| Compound | System | Method | Remark | Result |
|---|---|---|---|---|
| glassy Si2N2O | reaction Si-N + HBr → Si-Br + H-N of one molecule with one Si-N bond, mean over 3 typical bonds | r2SCAN on r2SCAN+rVV10 geometries | the same calculation in r2SCAN+rVV10 missed its lab check on reaction energies; a learned potential made the glass; many such bonds gave no path; at some sites the attacked bond doesn't fully break | Δ_rE relative to the infinitely separated molecule and glass, negative if exoergic 2.31 eV |
| the aqueous reaction HF + GeH(OH)2(SiH3) → GeHF(OH)2 + SiH4 | undissociated molecules at 1 mol/L in pure water, no explicit solvent | ωB97M-V/SMD//B3LYP-D4 | checked against only a few measurements; the continuum hydrates HF too weakly | ΔG_rxn at 25 °C -70.3 kJ mol⁻¹; reaction electronic energy -62.1 kJ mol⁻¹ |
| amorphous SiO2 with 4.1 OH per 100 Å² of surface | reaction [C5H9O2]* + HfCp(NMe2)3 → NMe2* + [C5H9O2]Hf(C5H5)(NMe2)2 (HfCp(NMe2)3 = (cyclopentadienyl)tris(dimethylamido)hafnium) at a full inhibitor layer of pivalic acid (bound by tBuCOOH + OH* → C5H9O2* + H2O; 2.8 per nm²), less one molecule per cell,, 1.45 nm² cell, gas at 10 Pa | transition-state theory on ωB97M-V//r2SCAN+rVV10 | not checked against measurements; from a constrained structure, not a true saddle; one patch of a glass that a learned potential made; the slab has a lower form; with estimated vibrations | log10 of the rate constant from the adsorbed state in s⁻¹ at 250 °C -4.4 |
| bare GaN(11-20) | reaction Al (adatom) + Ga (top layer) → Al (top layer) + Ga (adatom) (incorporation of an adatom), 1.14 nm² cell | r2SCAN+rVV10 | includes a rearrangement of the surface | mean adatom–host bond distance for aluminum 2.58 angstrom; bond length averaged over the top-layer Al atom's bonds to the host lattice 1.81 angstrom |
| amorphous InGaZnO4 with a low mass density of 5.53 g cm⁻³ | O atom (bonded to 1 In, 1 Ga and 2 Zn; 3.02 Å from the defect) at interstitial H (charge -1; as H on metal; nearest metals Zn at 1.8 Å, In at 1.9 Å, Zn at 2.5 Å, Ga at 2.8 Å and In at 3.1 Å) | HSE06 on r2SCAN geometries | such values missed their lab check; a learned potential made the glass; usually not the lowest form at this charge | ¹⁷O quadrupolar coupling constant C_Q -2.35 MHz |
| amorphous Si3N4 with surface densities of 4.3 NH2 and 4.3 NH per nm² | reaction [C5H7O2]* + MoOF4 → F* + [C5H7O2]MoOF3 at a full inhibitor layer of acetylacetone (enol) (bound by Hacac + NH2* → C5H7O2* + NH3; 3.4 per nm²), 1.16 nm² cell, gas at 10 Pa | transition-state theory on r2SCAN+rVV10 | not checked against measurements; its edge-sharing tetrahedra may be unusually reactive; one patch of a glass that a learned potential made; the slab has a lower form; with estimated vibrations | log10 of the attempt frequency for reaction from the adsorbed state in s⁻¹ at 400 °C 13.2; log10 of the rate constant from the adsorbed state in s⁻¹ at 400 °C -11.0 |
| gas-phase oxidative addition Ir(EtCp) + CH3OH → IrH(CH3O)(EtCp) | - | ωB97M-V//ωB97X-D3(BJ) | this method missed its lab check on activation energies; strong spin-orbit coupling is left out | enthalpy of the singlet transition state relative to the separated reactants at 298 K -64.7 kJ mol⁻¹ |
| bare Mo(110) | Cl atom (in C10H9ClHf; bonded to Hf, and to 3 Mo of the surface) of reacted HfCp2Cl2 (split into C10H9ClHf (on Mo), H (on Mo) and Cl (on Mo)), coverage 0.89 per nm² | RPBE ΔSCF on r2SCAN+rVV10 geometries | not checked against measurements; other products may be lower | core-level Cl 2p3/2 binding-energy shift (relative to Cl bonded to Hf in gaseous HfCp2Cl2, after adding the adsorbate-free surface's work function) 0.06 eV |